First-principles data

[SCAN+rVV10] Mg₂CdZnS₄ (P3m1, #156), P3m1 configuration, 10% heteroatomic pairs (remark: doubtful: it includes the strain energy of another functional's geometry): energy relative to the P3m1 order with 20% unlike pairs = -0.002 meV/atom